{"compound": "MgB2(10-11)/TiN(100) interface", "method": "r²SCAN+rVV10", "interfacial work of separation [J m⁻²]": 1.79, "smallest cross-interface atomic separation [Å]": 1.56, "contact potential difference (CPD) [eV]": 0.791}
{"compound": "ZnSe(110)/InN(11-20) interface", "method": "r²SCAN+rVV10", "interfacial work of separation [J m⁻²]": 0.840, "smallest cross-interface atomic separation [Å]": 1.94, "dipole potential step across the interface [eV]": 0.649}
{"compound": "AlGa3N4(010) [wurtzite (11-20)] covered by TiN(100)", "method": "r²SCAN+rVV10 with HSE06 band edges", "remark": "this method failed a lab check: a barrier's change between two metals on one substrate", "n-SBH [eV]": 1.06, "p-SBH [eV]": 2.67}
{"compound": "Ba2ZnN2(101) covered by ZnSe(110), lattice match 3", "method": "r²SCAN+rVV10 with HSE06 band edges", "band offset VBM(ZnSe) − VBM(Ba2ZnN2) [eV]": -2.17, "band offset CBM(ZnSe) − CBM(Ba2ZnN2) [eV]": -1.02}
{"compound": "MnIr(112)/Mo(110) interface", "method": "r²SCAN+rVV10", "interfacial work of separation [J m⁻²]": 4.58, "smallest cross-interface atomic separation [Å]": 2.42, "contact potential difference (CPD) [eV]": -0.382}
{"compound": "S3Sr", "space_group": "Aea2, no. 41", "method": "HSE06 hybrid DFT", "p-type Fermi surface complexity factor calculated with the HSE06 hybrid functional": 1.0, "smallest eigenvalue of the HSE06 hole effective mass tensor [mₑ]": 0.72, "HSE06 hole effective mass along the heaviest direction [mₑ]": 0.93, "smallest HSE06-calculated vertical energy distance from the hole band to the next band near the VB edge [eV]": 0.93, "assured hole Fermi surface complexity factor (HSE06)": 1.0, "assured hole density-of-states effective mass (HSE06) [mₑ]": 0.76}
{"compound": "HfPtZn2", "space_group": "F-43m", "method": "r2SCAN meta-GGA", "shear modulus [GPa]": 24, "elastic modulus (E) [GPa]": 67}
{"compound": "GaSb/InAs, coherently strained to (110)-oriented InAs0.8125P0.1875", "expt.": "the interface of GaSb with InAs: conduction band offset = 0.88 eV (in size), valence band offset = 0.51 eV (GaSb's edge is the higher, broken-gap lineup; from measured gap break plus InAs gap)", "method": "HSE06 + SOC", "band offset CBM(InAs) − CBM(GaSb) [eV]": -0.976, "band offset VBM(GaSb) − VBM(InAs) [eV]": 0.639, "calculated band gap E_g of GaSb [eV]": 0.662, "calculated band gap E_g of InAs [eV]": 0.324}
{"compound": "Na0.5Ag0.5NbO3/YScO3, coherently strained to (001)-oriented SrTiO3", "method": "a dielectric-dependent hybrid + SOC", "remark": "this method failed a lab check: barrier for electrons", "band offset CBM(YScO3) − CBM(Na0.5Ag0.5NbO3) [eV]": 3.60}
{"compound": "HgMgSe2", "space_group": "I-42d, no. 122", "method": "r2SCAN meta-GGA", "electron effective mass in the lightest direction [mₑ]": 0.15, "heaviest principal electron mass [mₑ]": 0.15, "vertical energy gap from the conduction band edge to the next band up [eV]": 2.03, "minimum energy separation to the next conduction band for states near the CBM [eV]": 1.92, "energy separation between the CBM and the opposite-spin conduction band edge [eV]": 0.00, "hole effective mass in the lightest direction [mₑ]": 1.00}
{"compound": "Lu3Re on an a-HfO2 substrate", "method": "r2SCAN meta-GGA", "remark": "a learned potential made the glass; this method failed a lab check: effective work function on HfO₂", "effective work function [eV]": 3.27}
{"compound": "Pt2Ge(10-11)/monoclinic HfO2(11-1) interface", "method": "r²SCAN+rVV10", "smallest cross-interface atomic separation [Å]": 1.82, "dipole potential step across the interface [eV]": 0.359}
{"compound": "FeNi3(110)/B6O(01-12) interface", "method": "r²SCAN+rVV10", "smallest cross-interface atomic separation [Å]": 1.85, "dipole potential step across the interface [eV]": -0.413}
{"compound": "monolayer GaTe on Re(10-10)", "method": "r²SCAN+rVV10 with HSE06 band edges", "remark": "the sheet didn't stay whole; this method failed a lab check: a barrier's change between two contacts, against spectra", "n-SBH [eV]": 0.906, "p-SBH [eV]": 1.22}
{"compound": "Si(111)/hexagonal BN(0001) interface", "method": "r²SCAN+rVV10", "smallest cross-interface atomic separation [Å]": 3.13}
{"compound": "two-layer YGaI", "method": "r²SCAN+rVV10", "work of adhesion [J m⁻²]": 0.237, "interlayer shear force constant per unit area [GPa/nm]": 9.83, "vdW gap between facing atomic planes [Å]": 3.44}